compound, space group, lab value, functional, enthalpy of formation [eV per atom]
AgCuGa2Se4, "I-4, #82", -, r²SCAN, -0.55
Sc2RuAl, "P4/mmm, #123", -, r²SCAN, -0.62
ordered Mg0.5Zn1.5Ir, "Cmmm, #65", -, r²SCAN, -0.26
beta-Pb3(PO4)2, -, "Pb3(PO4)2 (C2/c): formation enthalpy = -2.069 eV/atom (single crystal, 298 K)", r2SCAN+rVV10, -2.10
Ag2Ga3Al6, "R-3m, #166", -, r²SCAN, 0.04
TiPt2Al2, Pmmn, -, r²SCAN, -0.99
TiMo5, "C2/m, #12", -, r²SCAN, -0.12
LaFe2In, Pmma, -, r²SCAN, -0.17